At the r²SCAN level, Ta2AlC MAX phase shows a Ta phonon band center of 158 cm⁻¹, an Al phonon band center of 264 cm⁻¹ and a C phonon band center of 647 cm⁻¹.

At the HSE06+SOC level, positive charge carriers (holes) in InSbS4 (P2/m) shows a thermoelectric power at 600 K and a carrier density of 1e+18 cm⁻³ of 631 μV K⁻¹, a thermoelectric power at 600 K and a carrier density of 1e+19 cm⁻³ of 433 μV K⁻¹, a thermoelectric power at 600 K and a carrier density of 1e+20 cm⁻³ of 242 μV K⁻¹ and a thermoelectric power at 600 K and a carrier density of 1e+21 cm⁻³ of 105 μV K⁻¹.

According to r²SCAN, L21 CuAuZn2 (remark: has imaginary modes) has a maximum imaginary frequency in the phonon spectrum (given as negative) of -22 cm⁻¹ and a frequency of the highest phonon mode of 196 cm⁻¹.

At the r2SCAN+rVV10 and r2SCAN level, GaAlSeS (P3m1) shows a maximum TSM electromechanical coupling k² of 0.8 %, a highest e31,f under substrate clamping of 0.10 C/m² and an energy harvesting figure of merit in the optimum orientation of 0.2 GPa.

At the r2SCAN+SOC level, CaAu2O4 (I41/a) shows an undoped thermopower at 900 K with ∇T along a of -574 μV K⁻¹ and an intrinsic Scc(900 K) of -194 μV K⁻¹.

According to r²SCAN, scheelite-type YVO4 (I41/a) (at 600 K) has a lattice contribution to the thermal conductivity along a within one grain of size 100 nm of 3.5 W/m·K, a b-axis lattice thermal conductivity of a single 100 nm grain of 3.5 W/m·K and a lattice thermal conductivity along the c axis within a single 100 nm grain of 3.0 W/m·K.

At the r²SCAN level, cubic perovskite BaNbO3 shows a Raman scattering efficiency S of the strongest mode of 0 ×10⁻⁹ per cm per sr and a Raman scattering efficiency dS/dΩ summed over all modes of 0 ×10⁻⁹ per cm per sr.

According to HSE06+SOC, electrons in MgAsS3 (C2/m) has a thermoelectric power at 600 K and a carrier density of 1e+18 cm⁻³ of -656 μV K⁻¹, a thermoelectric power at 600 K and a carrier density of 1e+19 cm⁻³ of -458 μV K⁻¹, a thermoelectric power at 600 K and a carrier density of 1e+20 cm⁻³ of -264 μV K⁻¹ and a thermoelectric power at 600 K and a carrier density of 1e+21 cm⁻³ of -105 μV K⁻¹.

At the HSE level, IrTe6Br3 (R-3c) shows a clamped-ion dielectric permittivity ε(∞) of 9.17, an index of refraction (n) of 3.03, an optical anisotropy Δn of 0.732, a below-gap reflectance of 0.254 and an electronic polarisability of 54.1 Å³ per formula unit.

At the HSE06+SOC level, electrons in the conduction band of NaSbP2S6 (P21) shows a thermoelectric power at 300 K and a carrier density of 1e+18 cm⁻³ of -597 μV K⁻¹, a thermoelectric power at 300 K and a carrier density of 1e+19 cm⁻³ of -399 μV K⁻¹, a thermoelectric power at 300 K and a carrier density of 1e+20 cm⁻³ of -211 μV K⁻¹ and a thermoelectric power at 300 K and a carrier density of 1e+21 cm⁻³ of -63 μV K⁻¹.

According to HSE06+SOC, holes in ZnIn2Se2S2 (P1) has a max. power factor/τ (T = 300 K) of 8.1 ×10¹⁰ W/(m K² s), a max. power factor/τ (T = 600 K) of 28 ×10¹⁰ W/(m K² s) and a max. power factor/τ (T = 900 K) of 50 ×10¹⁰ W/(m K² s).

At the r²SCAN level, LiYSe2 (R-3m) shows an E_form of -1.96 eV atom⁻¹.

According to r2SCAN+rVV10, LaGaSe2 (Pm) (evaluated at temperature T = 300 K) has a κ_lat (a axis) of 3.5 W/m·K, a lattice thermal conductivity along the b axis of 3.4 W/m·K and a κph ∥ c of 4.0 W/m·K.

At the r²SCAN level, the Mg(2p) photoemission peak of MgSiAsP (Cc) (reference: magnesium, in space group 194) shows a core-level binding energy referenced to the VBM of 49.30 eV, a chemical shift of the core level of -0.20 eV, a core-level shift excluding final-state screening of -1.08 eV and a screening correction to the initial-state core-level shift of 0.88 eV.

At the r2SCAN+rVV10 level, Sr2ZnSbN (P21/m) shows an E_form of -0.94 eV atom⁻¹.

According to r2SCAN+SOC, electrons in epsilon-Ag2V4O11 (C2/m) (remark: The undoped crystal's own electrons and holes change the coefficient by 10 μV/K or more up to 10¹⁸ per cm³ at 600 K and up to 10¹⁹ at 900 K, and the second set's often at heavier doping and lower temperature too. Those values hang on the gap, and on giving electrons and holes the same relaxation time. r2SCAN usually makes a gap too narrow. HSE06 gives these bands a gap of 1.87 eV) has a thermoelectric power at 300 K and a carrier density of 1e+18 cm⁻³ of -639 μV K⁻¹, a thermoelectric power at 300 K and a carrier density of 1e+19 cm⁻³ of -441 μV K⁻¹, a thermoelectric power at 300 K and a carrier density of 1e+20 cm⁻³ of -246 μV K⁻¹ and a thermoelectric power at 300 K and a carrier density of 1e+21 cm⁻³ of -66 μV K⁻¹.